1. BaMnWO6 in P312: DSH maximum atom-resolved spin moment 3.310 μB
2. orthorhombic Sc₈Mn₃SnN₂ in Amm2: HISS maximum atom-resolved spin moment 4.497 μB
3. trigonal Mo₂VSe₂Te₄ in P3m1, -1% biaxial strain in the (0001) plane: r2SCAN+rVV10 maximum atom-resolved spin moment 1.235 μB, strain energy per atom 2.554 meV/atom, average in-plane stress (σxx + σyy)/2 (tensile > 0) -1.633 GPa
4. rhombohedral Ag₂MoBr₆ in R-3, +1% uniaxial strain along [11-20], other dimensions held: HSE maximum atom-resolved spin moment 1.852 μB
5. rhombohedral Sr₂MnBr₆ in R-3, on the lattice of Ca2MnBr6: rev-vdW-DF2 maximum atom-resolved spin moment 4.371 μB
6. rhombohedral Zn₂CrAl₃O₈ in R-3m: r²SCAN maximum atom-resolved spin moment 2.875 μB
7. tetragonal Rb₂MoOCl₅ in I4mm, +2% biaxial strain in the (110) plane, other dimensions held: DFT-LDA maximum atom-resolved spin moment 0.765 μB
8. triclinic Fe₃As₂O₈ in P-1, -1% biaxial strain in the (001) plane: HSE maximum atom-resolved spin moment 3.540 μB, strain energy per atom 1.405 meV/atom, average in-plane stress (σxx + σyy)/2 (tensile > 0) -1.639 GPa